Simulation summary

Compound & Space group & Theory & Result \\
\hline
CuK₂Sb & Cmcm & r2SCAN+rVV10 & energy separation between the two highest valence bands 0.38 eV \\
NpK₂Br₂Cl₄ & C2/m & r2SCAN+rVV10 shifted to the HSE06 gap & refractive index nb at 589 nm 1.75; principal index of refraction at λ = 589 nm with vibration direction 5° from c 1.75; principal refractive index at 589 nm (axis close to the bc-plane normal) 1.80 \\
AuNiS₂ & P6₃/mmc & r2SCAN meta-GGA & Im ε_inter at ħω = 3 eV 9.0; Im ε_inter at ħω = 5 eV 11 \\
CaN & C2/m & r2SCAN shifted to the HSE06 gap & theoretical offset of the absorption onset above the band gap 0.01 eV; direct-transition absorption onset at α = 10 × 10⁴ cm⁻¹ 1.49 eV; direct-transition absorption coefficient α(589 nm) 22 per μm; ideal solar cell efficiency η (thickness L = 0.5 μm, direct absorption) 32.6 % \\